First-principles data

| formula | case | theory | remark | ETS relative to the separated reactants [eV] | Ea from the adsorbed state [eV] | shift of the transition-state energy by the inhibitor, inhibited less uninhibited surface, each at its best site [eV] | ΔEr for forming the adsorbed products from the non-interacting reactants [eV] |
|---|---|---|---|---|---|---|---|
| clean copper (111) surface | reaction Ru(EtCp)2 → C14H17Ru* + H* (by C-H scission; Ru(EtCp)2 = bis(ethylcyclopentadienyl)ruthenium) at a full inhibitor layer of hexafluoroacetylacetone (enol) (bound by Hhfac → C5HO2F6* + ½ H2; 2.7 per nm²), A = 1.48 nm² per cell | optB88-vdW//r²SCAN+rVV10 | not checked against measurements; the inhibitors move aside, over an unknown barrier | 0.89 | 1.68 | 0.72 | 0.38 |